Calculated properties

Within r2SCAN, half-Heusler ZrNiSn is found to have an elastic modulus c11 of 257 GPa, an elastic modulus c12 of 69.6 GPa and an elastic modulus c44 of 73.5 GPa.
Within r2SCAN, Ca5Ir2 in C2/c is found to have a mean atomic volume of 27.4 A^3/atom.
KNiP3O9 in R3 was studied in r2SCAN+U and HSE06, where its total (electronic + ionic) dielectric constant equals 4.7.
Within HSE06+SOC, n-type conduction in 9R perovskite BaSiO3 is found to have a S at carrier concentration 1e+18 cm⁻³ and T = 900 K of -533 μV K⁻¹, a S at carrier concentration 1e+19 cm⁻³ and T = 900 K of -337 μV K⁻¹ and a S at carrier concentration 1e+20 cm⁻³ and T = 900 K of -158 μV K⁻¹.